First-principles data

We ran ωB97M-V/C-PCM//B3LYP-D4 with no outer waters and a literature proton hydration energy on the aqueous hydrolysis step [SbF(OH)3]⁻ + H2O → [SbF(OH)4]²⁻ + H⁺ (remark: the same calculation in ωB97M-V/SMD missed its lab check) and found that its pK_a at 25 °C is 26.4.